r2SCAN meta-GGA gives migration of the Ca_{In}–v_{In} pair in zincblende InP (-4 charge state) (remark: The guest and the vacancy have formal charges of one sign, so they may repel, and be kept together only by the definition) a 3D migration barrier of 1.72 eV and a maximum saddle-point energy of jumps in which the solute moves of 0.25 eV.